Computed values

When tetragonal CoPtAl2 [P4/mmm] (at the lattice parameters of CoNiAl2) is calculated with DFT (PBE), the average distance from each atom to its closest neighbor is 2.492 Å and the average of the 8 shortest interatomic distances from the Pt site is 2.492 Å.
When a freestanding sheet of Hf2ZrTi2S10 (uniaxial strain of +1% in the sheet plane, transverse to the shortest primitive vector, no Poisson relaxation) is calculated with DFT (PBEsol), the average distance from each atom to its closest neighbor is 2.453 Å, the vertical height h between the lowest and highest atoms is 2.875 Å, the smallest first-neighbour distance of sulfur is 2.432 Å and the largest S–ligand distance in the first coordination shell is 2.546 Å.